Simulation summary

When Nb₅Ge₃ [No. 140] (spin polarisation off) is calculated with DFT (r2SCAN), the density is 8.50 g/cm³, the cohesive energy is 6.02 eV/atom and the states at Fermi level is 0.449 per eV per atom. As measured, Nb5Ge3 (W5Si3 type, I4/mcm) has a density of 8.55 g/cm³ (X-ray density).
We ran DFT (r2SCAN) on WZrO₅ [No. 14] and found that its density is 6.55 g/cm³, its energy above competing phases is 16 meV/atom and its cohesive energy is 6.89 eV/atom.
We ran DFT (r2SCAN) on AgNbLa₂ [No. 225] and found that its density is 7.19 g/cm³, its energy above competing phases is 370 meV/atom, its cohesive energy is 4.06 eV/atom and its states at Fermi level is 0.70 per eV per atom.
When CoLaSr₂O₅ [No. 11] is calculated with r2SCAN+U, the density is 5.62 g/cm³ and the energy above competing phases is 127 meV/atom.
We ran r2SCAN+U on VRu₂O₅ [No. 13] and found that its density is 6.54 g/cm³, its energy above competing phases is 90 meV/atom and its states at Fermi level is 0.27 per eV per atom.
We ran DFT (r2SCAN) on BaIn2O4 [P21/m] and found that its density is 6.22 g/cm³ and its cohesive energy is 4.77 eV/atom.
We ran DFT (r2SCAN) on AuPtAgO₂ [No. 156] and found that its density is 11.87 g/cm³, its energy above competing phases is 212 meV/atom, its cohesive energy is 3.73 eV/atom and its states at Fermi level is 0.49 per eV per atom.
When HfZr2N4 [I-42d] is calculated with DFT (r2SCAN), the density is 8.99 g/cm³, the energy above competing phases is 72 meV/atom and the cohesive energy is 7.03 eV/atom.
We ran DFT (r2SCAN) on SnAu₂Cs₂ [No. 139] and found that its density is 6.76 g/cm³, its energy above competing phases is 99 meV/atom, its cohesive energy is 2.60 eV/atom and its states at Fermi level is 0.36 per eV per atom.
We ran r2SCAN+rVV10 on Bi₄Zn₃NiSc [No. 160] and found that its density is 8.90 g/cm³, its energy above competing phases is 194 meV/atom, its cohesive energy is 2.80 eV/atom and its states at Fermi level is 0.47 per eV per atom.
When HfScYSe₅ [No. 5] is calculated with r2SCAN+rVV10, the density is 5.57 g/cm³, the energy above competing phases is 14 meV/atom and the cohesive energy is 5.46 eV/atom.
When CrFeMnCoN₄ [No. 51] is calculated with DFT (r2SCAN), the density is 4.14 g/cm³, the energy above competing phases is 78 meV/atom, the cohesive energy is 4.75 eV/atom and the states at Fermi level is 0.24 per eV per atom.
We ran DFT (r2SCAN) on ScRbCs₂F₆ [No. 225] and found that its density is 4.12 g/cm³, its energy above competing phases is -21 meV/atom and its cohesive energy is 4.71 eV/atom.
We ran r2SCAN+D4 on GeSb₄Se₄ [No. 164] and found that its density is 5.78 g/cm³, its energy above competing phases is 43 meV/atom and its states at Fermi level is 0.08 per eV per atom.
When FeI [No. 216] is calculated with r2SCAN+U+rVV10, the density is 5.14 g/cm³ and the energy above competing phases is 467 meV/atom.
When Ba2SnGeO6 [R-3m] is calculated with DFT (r2SCAN), the density is 6.95 g/cm³, the energy above competing phases is 39 meV/atom and the cohesive energy is 5.27 eV/atom.